ordered In0.5Al0.5P [P-4m2, tetragonal], molybdenum on the aluminum site; DD-RSH-CAM; Mo–P nearest-neighbour bond length for charge +1: 2.38 Å; off-center distance of the Mo dopant, charge state +1: 0.01 Å; Mo–P nearest-neighbour bond length for charge 0: 2.43 Å; off-center distance of the Mo dopant, charge state 0: 0.14 Å; Mo–P nearest-neighbour bond length for charge -1: 2.47 Å; off-center distance of the Mo dopant, charge state -1: 0.05 Å